Computed values

We ran r2SCAN+rVV10//rev-vdW-DF2 on dissociation of adsorbed SiBr3 into SiBr2* and Br* on Si-terminated Mo5Si3(110) (remark: not checked against measurements) and found that its Δ_rE for separately adsorbed species is -1.21 eV. When B at the Σ19 (331)[1-10] symmetric tilt grain boundary in fcc Cu (interstitial, 3.59 solute atoms per nm²) is calculated with r2SCAN, the minimum B-Cu distance is 2.09 Å, the shortest B-B contact is 2.53 Å, the B solute Bader net charge is -0.29 e and the grain boundary expansion relative to the clean boundary, measured along the boundary normal is 0.17 Å. When the gallium self-interstitial (Ga_i) in zinc-blende gallium phosphide (N↑ − N↓ equivalent to 1 μB at q = 0 and 0 μB at q = -1) is calculated with DD-r2SCAN (remark: one charge is never the lowest (negative U); the carrier changes its orbital on the way; such barriers missed their lab check, and real ones can be far lower), the Marcus barrier for conduction-band electron capture by the 0 charge state is 0.15 eV and the Marcus activation energy for hole capture by the defect in charge state -1 is 1.81 eV. When an extra Ir atom in amorphous Nb2O5 (charge +2, Fermi level at mid-gap, mean over cells' lowest sites) is calculated with DD-PBE0 on r2SCAN geometries (remark: not checked against measurements; a learned potential made the glass; charge or spin leaves the guest in some cells; the glass settled further in some cells), the solution energy relative to a free Ir atom is -5.19 eV. We ran r2SCAN on Cr at the coincidence interface of Ru(0001) with Ti-terminated TiN(111) (one solute atom per 1.01 nm², matched at 16:13 surface cells, rotated by 13.9°, TiN strained by 0.3% and 0.3%) (remark: not checked against measurements; an idealized interface, with no sites tried inside the TiN) and found that its energy change on moving the solute from a substitutional site in bulk Ru to the most stable segregation site is -0.09 eV. When an In atom (bonded to 5 O; 2.65 Å from the defect) at interstitial H (charge -1; as a hydroxyl; nearest metals Zn at 2.2 Å, In at 2.4 Å, In at 2.5 Å, In at 2.7 Å and In at 3.1 Å) in amorphous indium-zinc oxide (5:1 In:Zn) is calculated with HSE06 on r2SCAN geometries (remark: such values missed their lab check, which had only other elements; a learned potential made the glass; the structure isn't a minimum in HSE06; it may ionize in a larger cell; metals trap two of the electrons, and in HSE06 such forms are almost never as stable as charge +1; includes a lasting rearrangement of the glass), the ¹¹⁵In quadrupolar coupling constant C_Q is 224 MHz. When the reaction Co(CO)3(NO)(g) + Si2Cl6(g) + 4 H2(g) → CoSi2(s) + 3 CO(g) + 1/2 N2(g) + 6 HCl(g) + H2O(g) is calculated with rev-vdW-DF2 (remark: this method missed its lab check, putting depositions too far uphill), the reaction energy without zero-point or thermal corrections is 3.45 eV, the reaction free energy ΔG(T = 200 °C, p_i = 1 bar for each gas) is 0.29 eV, the reaction free energy ΔG(T = 300 °C, p_i = 1 bar for each gas) is -0.36 eV and the reaction free energy ΔG(T = 400 °C, p_i = 1 bar for each gas) is -1.00 eV. We ran r2SCAN+rVV10//rev-vdW-DF2 on IrCl(CO)3 adsorbed on Ir(111) precovered with 15.5 Zn per nm² (1.03 nm² cell) (remark: the same calculation in rev-vdW-DF2 missed its lab check on clean surfaces; it may split as it lands) and found that its E_ad (negative = bound) is -1.82 eV. We ran r2SCAN on diffusion of the pair of substitutional C and a vacancy on Si sites along the Σ11 (113)[1-10] symmetric tilt grain boundary in fluorite NiSi2 (remark: not checked against measurements; the defect's lowest form includes an antisite, and might come apart) and found that its energy of the defect at the boundary minus that of the same defect in bulk NiSi2 is -1.61 eV. When an In atom (bonded to 5 O; 3.91 Å from the defect) at an O vacancy holding one H (charge -1; as H on metal; the missing O was bonded to 3 In and 1 Zn; nearest metals In at 1.7 Å, Zn at 1.7 Å, In at 2.1 Å, In at 2.5 Å and Ga at 3.6 Å) in amorphous InGaZnO4 is calculated with r2SCAN (remark: such values missed their lab check, which had only other elements; a learned potential made the glass; it may ionize in a larger cell; metals trap two of the electrons, and in HSE06 such forms are almost never as stable as charge +1), the ¹¹⁵In quadrupolar coupling constant C_Q is 277 MHz and the quadrupole asymmetry parameter η is 0.29. We ran HISS on vanadium on the aluminum site in alpha-alumina (R-3c, #167) (N↑ − N↓ equivalent to 0 μB at q = +2 and 1 μB at q = +1) (remark: such barriers missed their lab check, and real ones can be far lower) and found that its classical hole-capture energy barrier from the crossing of the configuration-coordinate curves, initial charge +1 is 0.00 eV and its Marcus activation energy for hole capture by the defect in charge state +1 is 0.00 eV. When the ligand transfer F* + Zn(CH3)2 → CH3* + ZnF(CH3), which hands CH3 to a top Al atom (originally bonded to 5 F) on α-AlF3(01-12) at its fivefold site (1.92 nm² cell) is calculated with RPBE//r2SCAN+rVV10 (remark: not checked against measurements), the ΔE_ads before reaction (negative if bound) is -0.10 eV, the energy of the separated products relative to the separated reactants is 1.72 eV, the reaction energy from the separated reactants to the adsorbed products, before desorption is 0.65 eV and the energy to desorb the gaseous product is 1.07 eV.